Simulation summary

## CH2C(CH)CH2* + O* -> CH2C(C)CH2* + OH* on Ru (10-15)
optB88-vdW//rev-vdW-DF2 results
remark: not checked against measurements
energy of reaction with all species adsorbed separately: -0.42 eV